First-principles data

- A15 Ti3Ir in Pm-3n, (111) surface: GGA-PBEsol E_surf 2.30 J/m^2
- orthorhombic Ti2VO5 in Cmcm: r2SCAN+U ΔH_f -3.02 eV atom⁻¹
- tetragonal LiCaPaF8 in I-4: r²SCAN ΔH_f -3.95 eV atom⁻¹
- trigonal Ba3MgTaNbO9 in P3m1: HSE06 calculated E_g (direct) 4.73 eV, calculated band-gap energy (incl. SOC) 4.49 eV